DFT results

| Compound | Symmetry | Theory | Energy of formation [eV/atom] |
|---|---|---|---|
| cubic TaTiW<sub>2</sub> | Pm-3m | PET-OMat-S (machine-learned potential) | 0.00 |